First-principles data

With r2SCAN+rVV10, we obtain for a neutral Te vacancy in Ag2HgGeTeSe3 (Cm) a change in total cell magnetization due to one vacancy of 0.00 μ_B.
Experimentally, SrS (Fm-3m) has a formation enthalpy of -472.4 kJ/mol (298 K). With r2SCAN+rVV10, we obtain for rock-salt SrS (Fm-3m) a ΔE_f of -2.49 eV atom⁻¹.
Calculations on GdAu₂ intermetallic (I4/mmm, #139) with r2SCAN meta-GGA yield an average formation energy E_f for a vacancy set of 1.22 eV.
With r2SCAN meta-GGA, we obtain for a fluorine interstitial in MgCdO₂ (magnesium cadmium oxide) (R3̄m, #166) (remark: with the framework broken) a single-atom fluorine binding energy in the host of -0.84 eV.
Calculations on a neutral vacancy on the silver sublattice in AgCuSe₂ (silver copper selenide) (C2/m, #12) with r2SCAN meta-GGA yield a change in total cell magnetization due to one vacancy of 0.00 μ_B.
Calculations on Ca₂ZnO₃ (calcium zinc oxide) (C2/c, #15) with HSEsol yield a ΔE_f of -2.50 eV atom⁻¹.
With r2SCAN meta-GGA, we obtain for a neutral vacancy on the zinc sublattice in Mg₂CdZnSe₄ (magnesium cadmium zinc selenide) (I4̄2m, #121) (μ_Zn at the Zn-rich limit) a formation energy of 4.19 eV.
In experiments on Tl2O (R-3m), the formation enthalpy is -178.7 kJ/mol (298 K). With vdW-DF3-opt2, we obtain for Tl₂O (thallium oxide) (R3̄m, #166) a ΔE_f of -0.65 eV atom⁻¹.
Calculations on a (113) slab of Pd₆Ag₅Sb (palladium silver antimonide) (Pmmm, #47) with r2SCAN meta-GGA yield an E_vac − E_F of 4.71 eV.
With HSE06 hybrid DFT, we obtain for Sb₂AsS₂ (C2/m, #12) a computed direct gap E_g^dir of 0.84 eV.
Calculations on Cu₈Hg₃RhSi₄Te₈Se₈ (C2, #5) with r2SCAN+rVV10 yield a bulk modulus of 65 GPa.
Calculations on A15 V₃Pd(111) with r2SCAN meta-GGA yield an E_vac − E_F of 3.97 eV.
Calculations on EuCuGa₂ intermetallic (Cmcm, #63) with r2SCAN+rVV10 yield a ρ of 7.66 g/cm3, an energy relative to the most stable decomposition products of 25 meV per atom, a cohesive energy of 3.62 eV atom⁻¹ and a total density of states (TDOS) at E_F of 0.48 per eV per atom.
Calculations on Rh₂In intermetallic (Pnma, #62) with HSE06 hybrid DFT yield a computed bandgap of 0.00 eV.
Calculations on the (211) surface of Laves phase CsBi2 (Fd-3m) with r2SCAN+rVV10 yield a surface energy per unit area of 0.38 J m⁻².
With DD-r2SCANH with spin-orbit coupling, we obtain for Ba₂Hf₇O₁₆ (barium hafnium oxide) (R3̄, #148) a computed bandgap of 6.58 eV.